First-principles data

tetragonal Hf2FeIr2NiAl2 (space group P-4m2) by r²SCAN+SOC → density of states within about 0.2 eV of the Fermi energy 0.430 states/eV per atom, maximum magnitude of the site-projected orbital moment 0.010 Bohr magnetons